DFT results

* Cu atom adsorbed on the Al/Cu-terminated C2/m-CuAl(100) surface, ideally truncated crystal, lowest-energy surface termination, cell angle beta of 125 degrees: RPBE + transition-state theory with r2SCAN vibrations (remark: the same calculation in r2SCAN missed its lab check on pure metals' adatoms; a lower path may exist; a lower form of the defect may exist; this ideal face wouldn't be stable in equilibrium) log10 of the defect's own diffusion coefficient in cm²/s at 300 °C (across [0-10]) -8.7, log10 of the surface mass-transport diffusivity δD in cm³/s at 100 °C (across [0-10], stoichiometric crystal) -30.3, log10 of the surface mass-transport diffusivity δD in cm³/s at 300 °C (across [0-10], stoichiometric crystal) -22.4, log10 of the surface mass-transport diffusivity δD in cm³/s at 400 °C (across [0-10], stoichiometric crystal) -20.2
* dihafnium silicide (Hf2Si) [No. 140], Hf_Si–V_Si defect complex: RPBE + transition-state theory with r2SCAN vibrations (remark: the same calculation in r2SCAN missed its lab check on diffusion in compounds) log10 of the defect's own diffusion coefficient in cm²/s at 300 °C (along c) -20.9
* the Al adatom on Al/Zr-terminated CrB-type ZrAl(001), ideal cut: PBEsol + transition-state theory with r2SCAN vibrations (remark: the same calculation in r2SCAN missed its lab check on pure metals' adatoms; no saddle was resolved above the path's highest minimum; the saddle point is unconfirmed; uses lower magnetic states in which it wasn't relaxed; this ideal face wouldn't be stable in equilibrium) log10 of the defect's own diffusion coefficient in cm²/s at 300 °C (along [100]) -6.6
* Rh2Si [No. 62], V_Rh: r2SCAN + transition-state theory with r2SCAN vibrations (remark: this method missed its lab check on diffusion in compounds) log10 of the defect's own diffusion coefficient in cm²/s at 300 °C (along a) -14.8
* Au vacancy on Al/Au-terminated fluorite AuAl2(110), bulk-truncated surface: RPBE + transition-state theory with r2SCAN vibrations (remark: the same calculation in r2SCAN missed its lab check on pure metals' adatoms; its lowest form is Al vacancy plus Al on Au's site; a lower path may exist; may depend on the cell's size; this ideal face wouldn't be stable in equilibrium) log10 of the defect's own diffusion coefficient in cm²/s at 300 °C (along [-110]) -10.1, log10 of the surface mass-transport diffusivity δD in cm³/s at 100 °C (along [-110], stoichiometric crystal) -33.9, log10 of the surface mass-transport diffusivity δD in cm³/s at 300 °C (along [-110], stoichiometric crystal) -25.1, log10 of the surface mass-transport diffusivity δD in cm³/s at 400 °C (along [-110], stoichiometric crystal) -22.7
* hafnium disilicide (HfSi2) [No. 63], Hf_Si–V_Si defect complex: RPBE + transition-state theory with r2SCAN vibrations (remark: the same calculation in r2SCAN missed its lab check on diffusion in compounds) log10 of the defect's own diffusion coefficient in cm²/s at 300 °C (along a) -13.5
* palladium monosilicide (PdSi) [No. 62], Si_i: r2SCAN + transition-state theory with r2SCAN vibrations (remark: this method missed its lab check on diffusion in compounds; its lowest form is Si on Pd's site plus Pd interstitial) log10 of the defect's own diffusion coefficient in cm²/s at 300 °C (along b) -8.9
* cobalt monosilicide (CoSi) [No. 198], V_Co–V_Si complex: RPBE + transition-state theory with r2SCAN vibrations (remark: the same calculation in r2SCAN missed its lab check on diffusion in compounds; a lower path may exist) log10 of the defect's own diffusion coefficient in cm²/s at 300 °C -13.9
* Ni2Al3 [P-3m1], interstitial Ni: PBEsol + transition-state theory with r2SCAN vibrations (remark: the same calculation in r2SCAN missed its lab check on diffusion in compounds; a lower path may exist) log10 of the defect's own diffusion coefficient in cm²/s at 300 °C (along c) -41.8
* TiSi2 [Cmcm], Si vacancy: RPBE + transition-state theory with r2SCAN vibrations (remark: the same calculation in r2SCAN missed its lab check on diffusion in compounds) log10 of the defect's own diffusion coefficient in cm²/s at 300 °C (along c) -5.2
* LiAl3 [No. 221], Al_i: PBEsol + transition-state theory with r2SCAN vibrations (remark: the same calculation in r2SCAN missed its lab check on diffusion in compounds; its lowest form is Al on Li's site plus Li interstitial; the barrier is too low for transition-state theory; an unusually small prefactor, for which the harmonic approximation is untested) log10 of the defect's own diffusion coefficient in cm²/s at 300 °C -4.2
* TiAl2 [No. 65], Al_Ti–V_Ti defect complex, with b the longer of the a and b axes: PBEsol + transition-state theory with r2SCAN vibrations (remark: the same calculation in r2SCAN missed its lab check on diffusion in compounds) log10 of the defect's own diffusion coefficient in cm²/s at 300 °C (along c) -26.4
* atomic Al adsorbed on the Ca-terminated (311) surface of Al2Ca (Strukturbericht C15), bulk-terminated, minimum-surface-energy termination: RPBE + transition-state theory with r2SCAN vibrations (remark: the same calculation in r2SCAN missed its lab check on pure metals' adatoms; this ideal face wouldn't be stable in equilibrium) log10 of the defect's own diffusion coefficient in cm²/s at 300 °C (along [0-11]) -8.1
* Cu [Fm-3m], Cu vacancy: RPBE + transition-state theory with r2SCAN vibrations (remark: the same calculation in r2SCAN missed its lab check on diffusion in compounds, but not in pure metals) log10 of the defect's own diffusion coefficient in cm²/s at 300 °C -7.8
* Si adatom on MnP-structured RhSi(101) with mixed Rh–Si termination, outermost atoms shifted to the lowest-energy configuration found without enlarging the as-cut cell: RPBE + transition-state theory with r2SCAN vibrations (remark: the same calculation in r2SCAN missed its lab check on pure metals' adatoms; a lower path may exist) log10 of the defect's own diffusion coefficient in cm²/s at 300 °C (across [010]) -7.8, log10 of the surface mass-transport diffusivity δD in cm³/s at 100 °C (across [010], stoichiometric crystal) -30.9, log10 of the surface mass-transport diffusivity δD in cm³/s at 300 °C (across [010], stoichiometric crystal) -23.3, log10 of the surface mass-transport diffusivity δD in cm³/s at 400 °C (across [010], stoichiometric crystal) -21.2
* Si adatom on Mo/Si-terminated A15 Mo3Si(100), bulk-terminated, minimum-surface-energy termination: r2SCAN + transition-state theory with r2SCAN vibrations (remark: this method missed its lab check on pure metals' adatoms) log10 of the defect's own diffusion coefficient in cm²/s at 300 °C (along the faster of two perpendicular surface axes) -8.1, log10 of the surface mass-transport diffusivity δD in cm³/s at 100 °C (along the faster of two perpendicular surface axes, stoichiometric crystal) -28.0, log10 of the surface mass-transport diffusivity δD in cm³/s at 300 °C (along the faster of two perpendicular surface axes, stoichiometric crystal) -21.7, log10 of the surface mass-transport diffusivity δD in cm³/s at 400 °C (along the faster of two perpendicular surface axes, stoichiometric crystal) -19.9